{"formula": "amorphous oxide with a metal composition of In:Ga:Zn = 3:1:2", "case": "O atom (bonded to 2 In and 1 Ga; to 3 In and 1 Ga without the defect; 2.53 Å from the defect) at an O vacancy (charge +2; the missing O was bonded to 3 In and 1 Ga; nearest metals Ga at 2.2 Å, In at 2.3 Å, In at 2.4 Å, In at 2.5 Å and Zn at 3.2 Å)", "xc": "r2SCAN", "remark": "not checked against measurements; a learned potential made the glass; without the cell's charged background, about 0.2 eV higher per unit of positive charge; with the core hole its sign may differ", "O 1s binding energy shift in the initial-state approximation, relative to the O mean in the pristine film [eV]": 0.32, "initial-state O 1s core-level binding energy shift relative to the same atom in the defect-free structure [eV]": 0.36}
{"formula": "HfO2", "sg": "Pca21, orthorhombic", "case": "N_i diffusion, path: the lowest for long-range travel along one line, charge -3", "xc": "r2SCAN", "remark": "depends on the cell's size; a rival form or path lies close; not checked against measurements", "migration barrier at a hydrostatic volumetric strain of -1.5% [eV]": 1.333, "migration barrier at a hydrostatic volumetric strain of +1.5% [eV]": 1.441, "migration barrier Em, uniaxially stressed along [100] to -1% strain [eV]": 1.315, "migration barrier Em, uniaxially stressed along [100] to +1% strain [eV]": 1.462}
{"formula": "β-Si3N4(0001) with 6.0 OH and 6.0 NH per nm², carrying the product of Ru(dmbd)(CO)3 → Ru(dmbd)(CO)2* + CO", "case": "reaction Ru(dmbd)(CO)2* + H2 → Ru(dmbd)(CO)(H2)* + CO, lateral cell area: 1.50 nm²", "xc": "r2SCAN+rVV10", "remark": "not checked against measurements; the reference surface relaxed to a lower form; the slab has a lower form", "apparent activation energy relative to the separated reactants [eV]": 1.58, "highest barrier measured from an on-path minimum [eV]": 1.76, "ΔE_rxn (separated reactants → adsorbed products) [eV]": 1.33, "ΔE, separated reactants → separated products [eV]": 1.42, "energy of desorption of the volatile product [eV]": 0.09}
{"formula": "ZnInGaO4", "sg": "R3m", "case": "Si on Zn's site, ordered model, charge +2, no free-carrier scattering, averaged over directions", "xc": "r2SCAN + T-matrix and Boltzmann transport", "remark": "this method missed its lab check on dopants that give free carriers; the defect's scattering is probably a little low; the real, disordered material conducts heat much less well", "lattice thermal conductivity κL (300 K, 1e17 defects/cm³) [W/m-K]": 24.7, "kL (300 K, defect conc. 1e18 cm⁻³) [W/m-K]": 24.6, "300 K lattice thermal conductivity at a defect density of 1E19 cm-3 [W/m-K]": 23.2, "lattice thermal conductivity κL (300 K, 1e20 defects/cm³) [W/m-K]": 17.9, "phononic thermal conductivity at room temperature with 1 × 10²¹ defects per cubic centimetre [W/m-K]": 9.82}
{"formula": "surface-fluorinated rutile-type SnO2(110) with initial F densities of 4.7 nm⁻² (terminal) and 4.7 nm⁻² (bridging), after HF adsorption to 1.6 nm⁻²", "case": "reaction HF(g) → HF(surface, split or whole), lateral cell area of 1.29 nm²", "xc": "RPBE//r2SCAN+rVV10", "remark": "not checked against measurements; sensitive to the slab's thickness", "average reaction energy from zero to this coverage [eV]": -0.01, "average reaction energy from 0.8 per nm² to this coverage [eV]": -0.01}
{"formula": "amorphous SiO2 with one added Fe atom", "case": "total charge +3, EF halfway between the band edges, sample mean over cells with the metal at each cell's lowest-energy site", "xc": "HSE06 on r2SCAN geometries", "remark": "not checked against measurements; a learned potential made the glass", "dissolution energy with respect to a free Fe atom [eV]": 2.98}
{"formula": "amorphous oxide with a metal composition of In:Ga:Zn = 1:1:4", "case": "Zn atom (neighbours O at 1.92, 1.94 and 2.03 Å; nearest metal Zn at 2.84 Å; 1.9 Å from the defect) at an O vacancy (charge +1; the missing O was bonded to 4 Zn; nearest metals Zn at 1.9 Å, Zn at 2.1 Å, Zn at 2.3 Å, Zn at 3.1 Å and In at 3.5 Å)", "xc": "r2SCAN", "remark": "not checked against measurements; a learned potential made the glass; the isotropic part lacks core polarization; this form is never the stable one in HSE06", "zinc-67 isotropic hyperfine constant [MHz]": 166, "principal ⁶⁷Zn HFCC (smallest in magnitude) [MHz]": 156, "intermediate-magnitude principal value of the ⁶⁷Zn hyperfine tensor [MHz]": 161, "principal ⁶⁷Zn HFCC (largest in magnitude) [MHz]": 180}
{"formula": "SiF2/Ru(0001) adsorption system", "xc": "optB88-vdW//rev-vdW-DF2", "remark": "the same calculation in rev-vdW-DF2 missed its lab check on binding energies", "harmonic Gibbs free energy of adsorption at 10 Pa and 200 °C [eV]": -1.43, "harmonic Gibbs free energy of adsorption at 10 Pa and 300 °C [eV]": -1.18, "harmonic Gibbs free energy of adsorption at 10 Pa and 400 °C [eV]": -0.94}
{"formula": "amorphous In-Ga-Zn oxide (In:Ga:Zn = 4:2:3)", "case": "24 Zn atoms, defect-free, quenched sample 2", "xc": "r2SCAN with semicore states", "remark": "such values missed their lab check; a learned potential made the glass", "average magnitude of the ⁶⁷Zn quadrupole coupling constant C_Q over all Zn atoms [MHz]": 20.3, "mean absolute ⁶⁷Zn C_Q of the 18 ZnO4 sites [MHz]": 22.8, "mean absolute ⁶⁷Zn C_Q of the 6 ZnO5 sites [MHz]": 13.1}
{"formula": "α-cristobalite SiO2(101) surface with 4.9 single silanol groups per nm²", "case": "C atom (in a molecule with no bond to the surface; bonded to H and 2 C; one of 5 alike) of intact adsorbed benzaldehyde, coverage 0.61 × 10¹⁴ cm⁻²", "xc": "PBEsol ΔSCF on r2SCAN+rVV10 geometries", "remark": "not checked against measurements", "core-level C 1s binding-energy shift (relative to C bonded to H and 2 C in gaseous benzaldehyde, 1.38 and 1.40 Å from its heavy neighbours) [eV]": -0.14}
{"formula": "anatase cell of 8 TiO2 units with 1 Dy and 1 Ta occupying Ti positions", "case": "configuration: lowest energy found, stress: zero, space group: Cm, axes: ideal anatase with a ≤ b", "xc": "LDA", "remark": "not checked against measurements", "unit-cell dimension a [Å]": 3.755, "length of lattice vector b [Å]": 3.800, "lattice constant c [Å]": 10.037, "V per formula unit [Å³]": 35.80, "maximum deviation of the cell angles from 90° [deg]": 0.7}
{"formula": "F adatom defect in free-standing monolayer SnO", "xc": "rev-vdW-DF2", "remark": "not checked against measurements", "binding energy of the free neutral atom to the sheet (positive if bound) [eV]": 3.32}
{"formula": "Sb3SiZr5", "sg": "P63/mcm, hexagonal", "case": "crystal structure from r2SCAN", "xc": "r2SCAN with spin–orbit coupling + Boltzmann transport with a constant mean free path", "remark": "the same calculation in r2SCAN missed its lab check", "ordinary low-field Hall coefficient RH for B ∥ a at 295 K (negative for electrons) [×10⁻¹⁰ m³/C]": -22.4, "ordinary part of the weak-field Hall coefficient at 295 K for H//c (RH < 0 if electron-like) [×10⁻¹⁰ m³/C]": -3.50, "ordinary Hall coefficient R0 in the weak-field limit at 295 K, averaged over directions (negative for electron-like carriers) [×10⁻¹⁰ m³/C]": -16.1}
{"formula": "polar Pca2₁ phase of Hf0.5Zr0.5O2 with 6.25 cat.% Ti", "case": "ε = +2% (biaxial), (001) film, Hf15Zr15Ti2O64 SQS supercell, uniform P reversal, oxygen moving across the cation planes via a Pbcm structure", "xc": "LDA", "remark": "the same calculation in r2SCAN+rVV10 missed its lab check; real films switch at far lower fields", "ideal coercive field from the steepest point of the switching energy profile, forward [MV/cm]": 14.6, "backward-switching intrinsic Ec, from the steepest gradient of the energy–polarization path [MV/cm]": 14.7}
{"formula": "Be-doped zincblende Al0.75Sc0.25N (6.25% cation substitution) with charge-compensating vacancies on 2.08% of the N sites", "case": "fully relaxed Al33Sc12Be3N47 supercell, one special quasi-random structure", "xc": "PBEsol", "remark": "not checked against measurements", "a-axis length [Å]": 4.468}
{"formula": "Si(OH)(CH3)(SiH3)2 + H2O2 reaction yielding Si(OH)(CH3)(SiH3)(OSiH3) + H2O in water", "case": "in pure water, 1 M undissociated molecules, continuum solvation only", "xc": "ωB97M-V/SMD//B3LYP-D4", "remark": "checked against only a few measurements", "reaction Gibbs energy ΔrG at 25 °C [kJ mol⁻¹]": -534.9, "reaction electronic energy [kJ mol⁻¹]": -551.5}
{"formula": "monoclinic Hf0.5Zr0.5O2 (P21/c) missing 1.56% of its O atoms, with the resulting vacancies uncompensated", "case": "in-plane lattice fixed to the polar phase's (001) plane at 0% biaxial strain, most stable orientation of this phase, one Hf16Zr16O63 special quasirandom structure", "xc": "r2SCAN", "remark": "not checked against measurements", "shortest cell edge in the pseudocubic setting [Å]": 5.052, "pseudocubic lattice parameter bpc, with apc ≤ bpc ≤ cpc [Å]": 5.264, "largest of the three pseudocubic cell lengths [Å]": 5.281}
{"formula": "a-SiCN:H with 21 at.% H (modeled as Si46N32C26H28)", "case": "reaction Si-C + NH3 → Si-NH2 + H-C of one molecule with one Si-C bond, minimum over the sampled bonds of this type", "xc": "rev-vdW-DF2 on r2SCAN+rVV10 geometries", "remark": "the same calculation in r2SCAN+rVV10 missed its lab check on reaction energies; the glass is a bond-switching model; this glass's gap and easiest reactions may be those of defects", "E(product) − E(empty glass) − E(free molecule) [eV]": -0.93}
{"formula": "stepped Ir(211) slab with one C-for-Ir substitution in its topmost atomic plane", "case": "C moves off-site on relaxation", "xc": "rev-vdW-DF2", "remark": "this method missed its lab check on pure metals", "substitution energy of C for Ir (C referenced to gas-phase CH4 minus 2 H2, Ir to solid Ir) [eV]": 1.73, "impurity segregation energy, E(this site) − E(same site type 4.6 Å deep) [eV]": -2.57}
{"formula": "Al(CH3C(O)CHC(O)CH3)(CH3) adsorbed at the Al/Ni-terminated (110) face of NiAl", "case": "acac: acetylacetonate", "xc": "rev-vdW-DF2", "minimum adsorbate–surface Al–Ni distance [Å]": 2.43, "shortest Al_ads–Al_surf distance [Å]": 3.13, "adsorbate Al–C bond length [Å]": 1.97, "largest C-C bond length inside the adsorbate [Å]": 1.49, "maximum Al–O bond distance in the adsorbate [Å]": 1.86, "maximum C–O bond distance in the adsorbate [Å]": 1.30}
{"formula": "RuAl", "sg": "Pm-3m", "case": "(110) surface", "xc": "rev-vdW-DF2", "remark": "not checked against measurements", "surface energy γ [J/m^2]": 2.47}
{"formula": "otherwise H-passivated (110) surface of Si", "case": "gain peak (mostly the Si-H stretch of SiH bonded to three Si; the higher in wavenumber of 2 such) in the infrared difference spectrum (after less before, reacting groups only, field normal to the surface, 20 cm-1 line width) of the step BH3(g) → BH2* + H* (at two bonded surface atoms (bare Si and bare Si)), lateral cell size 1.3 nm²", "xc": "r2SCAN+rVV10", "remark": "not checked against measurements; this method's intensities are noisy on Si and Ge, and weak ones by twofold or more; the product may have lower forms", "height-matched single-line IR intensity gained per simulation cell [km/mol]": 7.8}
{"formula": "gaseous CdH2", "case": "name: cadmium dihydride", "xc": "ωB97X-D3(BJ)", "r(Cd-H) (center to ligand) [Å]": 1.677, "θ_H-Cd-H [deg]": 180}
{"formula": "one platinum atom on free-standing monolayer 1H-MoTe2 with oxygen in place of one tellurium of the upper face", "xc": "rev-vdW-DF2 on r2SCAN+rVV10 geometries", "remark": "not checked against measurements; a trap on the path costs more to leave; from below, a trap on the path costs more to leave", "penetration barrier from above, relative to the landing site [eV]": 0.45, "through-layer migration barrier for an atom landing on the lower face, relative to its landing site [eV]": 0.72}